DFT results

Li2HfO3 [C2/m] by r²SCAN (remark: the crystal is unstable) → oxidative decomposition voltage relative to lithium metal 3.22 V, reduction potential vs. Li 0.52 V
KLi2F3 [Immm] by r²SCAN (remark: the crystal is unstable) → oxidative decomposition voltage relative to lithium metal 6.00 V, reduction potential vs. Li 0.55 V
lithium strontium fluoride (Li2SrF4) [I422] by r²SCAN (remark: the crystal is unstable) → oxidative decomposition voltage relative to lithium metal 5.90 V, reduction potential vs. Li 0.15 V
lithium fluoride (LiF) [P6_3/mmc] by r²SCAN (remark: the crystal is unstable) → oxidative decomposition voltage relative to lithium metal 6.25 V